Computed values

ZnPtO2 in C2/m; HSE06; calculated band gap 1.30 eV
GaSbTe in Pnma, No. 62; HSE06; calculated band gap 1.71 eV
F₅KNi in P2₁2₁2₁, No. 19; r²SCAN; calculated band gap 1.50 eV
LaO₆Ru₂Sr in Pmn2₁, No. 31; r²SCAN; calculated band gap 0.00 eV